DFT (r2SCAN) predicts that LaRu2GeP (space group I4mm) (on the lattice of SrRu2GeP) has an electron-phonon resistivity at 300 K of 31.3 micro-ohm cm. PET-MAD-S 1.6 (machine-learned potential) predicts that Ba2 O1 (space group P4/nmm, no. 129) (remark: without LO-TO splitting) has a highest optical phonon frequency at Γ of 342 1/cm. DFT (r2SCAN) gives LaYCu2 (space group Amm2) a dimensionless electron–phonon coupling λ_el-ph of 0.615 and a conduction-electron mean free path at 300 K of 2.935 nm. DFT (LDA) predicts that Al1 Cu1 N1 (space group P4/nmm, no. 129) (12 GPa) has a calculated band gap of 0.00 eV. hybrid DFT (HSE06) gives Li3SeF (space group Pm-3m) a volume of 12.4 Å3/atom. DFT (r2SCAN) predicts that As1 Ca1 N1 Ni1 (space group P4/nmm, no. 129) has an E_f of -0.77 eV/atom. DFT (r2SCAN) gives Ca2 Cu3 Ga1 (space group Cm, no. 8) a calculated band gap of 0.00 eV. hybrid DFT (HSE06) gives Hf1 Pd1 (space group P4/nmm, no. 129) (remark: without LO-TO splitting) a highest optical phonon frequency at Γ of 161 1/cm. DFT-PBEsol gives C2 Ti1 W1 (space group P31m, no. 157) a volume of 11.0 Å3/atom. DFT (r2SCAN) predicts that Nb1 V3 W4 Zr4 (space group P2/m, no. 10) has a density of 10.40 g/cc, an avg. NN distance r_NN of 2.791 Å, an a-axis length of 5.362 Å, a b lattice parameter of 5.309 Å, a lattice parameter c of 7.548 Å and a lattice angle β of the conventional cell of 90.21 degrees. DFT-PBEsol predicts that Ir2Al2Ge (space group P-3m1) has a D(E) averaged from about 0.2 eV below to about 0.2 eV above E_F of 0.386 states/eV per atom, a modulus of rigidity (Hill average) of 78.61 GPa, a Young's modulus (Voigt–Reuss–Hill average) of 207.7 GPa, a single-crystal elastic constant C11 of 294.5 GPa, a single-crystal elastic constant C12 of 152.1 GPa and a single-crystal elastic constant C13 of 137.1 GPa. SevenNet-l3i5 (machine-learned potential) gives As1 La3 O6 (space group R-3, no. 148) a volume of 17.0 Å3/atom. DFT-PBEsol gives Co1 Cu1 Pd8 (space group Cmmm, no. 65) a net spin moment of 0.39 μB/atom. DFT (r2SCAN) predicts that As1 Ga4 P1 Sb2 (space group Pmm2, no. 25) has an E_f of -0.31 eV/atom. SCAN+rVV10 gives Ca2 H8 Pd1 Pt1 (space group C2/m, no. 12) a volume of 10.5 Å3/atom. OFR2 predicts that Ba1 O3 Pd1 (space group P63mc, no. 186) (remark: doubtful) has a directional harmonic mean hole mass ⟨1/m_h*⟩⁻¹ of 3.128 m_e.